Calculated properties

At the DD-PBE0 on HSE06 geometries level, a N–Cu defect pair (N$_\text{O}$–Cu$_\text{i}$) in corundum (aluminium oxide) (charge +2, spin 1, about C1 symmetry, nucleus: O with 1 Cu at 1.93 Å and 4 Al at 1.93 to 2.09 Å, 1.93 Å from the atom with the most spin, mean of 2 alike) shows a ¹⁷O hyperfine coupling (A$_{xx}$ + A$_{yy}$ + A$_{zz}$)/3 of -24.2 MHz, a uniaxial hyperfine constant b of the oxygen-17 nucleus (A∥ = a + 2b) of -11.8 MHz and a spin-up minus spin-down electron count in the atom's Voronoi cell of 0.127 electrons.
According to B3LYP-D4/C-PCM, TS1 for cleavage of the Si–N bond of Si(OH)$_{3}$–NHSiH$_{3}$ (silicon nitride cluster model) by aqueous H$_{3}$PO$_{4}$ (no further explicit waters, etchant at 1 mol/L, associative path; at this point: Si-O forms) has a Si–N distance to the leaving group of 1.829 angstrom, a modulus of the imaginary frequency ω$_{i}$ of 57 cm^-1, a length of the partially formed Si-O bond of 2.957 angstrom and a ∠(forming bond, bond to LG) of 166 deg.
According to DD-RSH-CAM, Li on In's site in InAl7N8 (Cm) (an ordered alloy) has a Li–N nearest-neighbour bond length for charge +4 of 1.85 angstrom, a Li dopant offset from the lattice site at q = +4 of 1.05 angstrom, a Li–N nearest-neighbour bond length for charge +1 of 1.88 angstrom, a Li dopant offset from the lattice site at q = +1 of 0.12 angstrom, a Li–N nearest-neighbour bond length for charge 0 of 1.86 angstrom and a Li dopant offset from the lattice site at q = 0 of 0.22 angstrom.
At the harmonic transition-state theory on RPBE//rev-vdW-DF2 level, the reaction Mo((CH3)3CN)2(N(CH3)2)2* → Mo((CH3)3CN)2(CH3NCH2)(N(CH3)2)* + H* on Si-terminated tetragonal MoSi2(112) precovered with 4.8 H per nm² (1.65 nm² cell) (remark: the barrier may be far too high, as the path may not begin at the reactant's lowest pose; the surface itself rearranges; the layer rearranges into a higher form than its reference, and a lower one may exist; may be too fast, as any rise to the separated fragments isn't counted) shows a log10(reaction probability per collision from the gas) at 300 °C, site blocking by the layer ignored of -32.7.
At the rev-vdW-DF2 level, the surface reaction H$_{2}$O$_{2}$_ads → OOH_ads + H_ads on Ir(111) with 2.9 × 10¹⁴ cm⁻² of preadsorbed PF$_{3}$ (1.03 nm² cell) (remark: this method missed its lab check on clean surfaces' barriers; any barrier to entering the layer is left out; a reactant or product has no intact minimum; further bonds break past the saddle) shows an E$_{TS}$ − E(gas-phase reactant) of -0.06 eV.
At the harmonic transition-state theory on r²SCAN+rVV10//rev-vdW-DF2 level, the surface reaction CH$_{3}$CH(CH$_{3}$)OH_ads → CH$_{3}$CH(CH$_{2}$)OH_ads + H_ads on Mo(110) with 2.7 × 10¹⁴ cm⁻² of preadsorbed CH$_{2}$CHCH$_{2}$ (1.12 nm² cell) (remark: the same calculation in rev-vdW-DF2 missed its lab check on clean surfaces' barriers; may be too fast, as any rise to the separated fragments isn't counted) shows a log₁₀ of the forward rate constant k$_{f}$ (s⁻¹) at 200 °C of 2.6, a log₁₀ of the forward rate constant k$_{f}$ (s⁻¹) at 300 °C of 4.3 and a log₁₀ of the forward rate constant k$_{f}$ (s⁻¹) at 400 °C of 5.5.
At the PBEsol on r²SCAN geometries level, Ta replacing Si in trimolybdenum silicide (Pm$\bar{3}$n, no. 223) (remark: not checked against measurements) shows a Ta impurity formation energy, referenced to bulk Ta and bulk Si of 2.17 eV.
According to LAK with a full core hole on r²SCAN geometries, an O atom (neighbours Zn at 1.89 Å (which has 4 O), Ga at 2.10 Å (5 O), In at 2.19 Å (5 O), In at 2.37 Å (6 O), Zn at 2.50 Å (5 O)) in amorphous In-Ga-Zn oxide (In:Ga:Zn = 2:1:3) (defect-free, quenched sample 5, 1 eV broadening, energy scale calibrated to ZnO's measured peak) (remark: not checked against measurements; a learned potential made the glass) has a σ$_{peak}$ (O K-edge absorption, 1st of 2 peaks) of 1.02 Mb and a peak absorption cross section at the oxygen K edge (2nd peak out of 2) of 0.73 Mb.
At the r²SCAN+rVV10 level, layered hexagonal GaN alloyed with Zn and Hf (8.33% and 8.33% of the cation sublattice, respectively), flat layers imposed (clamped to the wurtzite phase's (0001) plane at +2% biaxial strain, one quasi-random Ga40Zn4Hf4N48 cell) shows an average AIM (Bader) charge of Ga of 1.70 e, an average AIM (Bader) charge of Zn of 1.13 e, an average AIM (Bader) charge of Hf of 2.37 e and an average AIM (Bader) charge of N of -1.70 e.
According to optB88-vdW//rev-vdW-DF2, AlI$_{3}$(ads) on (Al,Rh)-terminated RhAl(110) with preadsorbed Al (15.8 nm⁻²) (1.01 nm² cell) (remark: the same calculation in rev-vdW-DF2 missed its lab check on clean surfaces; the surface itself rearranges) has a chemisorption or physisorption energy (negative if bound) of -2.56 eV.
At the HSE06 on r²SCAN+rVV10 geometries level, wurtzite GaN co-doped with Li (8.33% of cation sites) and Zr (16.7% of cation sites) (stress-free, one quasi-random Ga36Zr8Li4N48 cell, lowest unconstrained path found for polarization reversal in 48 formula units) shows a calculated band gap (at the transition state) of 2.37 eV.
At the r2SCAN level, an In atom (bonded to 5 O; to 6 O without the defect; 2.63 Å from the defect) at an O vacancy (charge +2; the missing O was bonded to 3 In; nearest metals In at 2.4 Å, In at 2.6 Å, In at 2.8 Å, In at 2.8 Å and Ga at 2.9 Å) in a-InGaO (In:Ga = 3:1) (remark: not checked against measurements; a learned potential made the glass; without the cell's charged background, about 0.2 eV higher per unit of positive charge; with the core hole its sign may differ) shows an initial-state ΔBE(In 1s) vs. the In mean in the defect-free film of 0.49 eV and an initial-state indium 1s core-electron binding energy minus that of the same atom without the defect of 0.32 eV.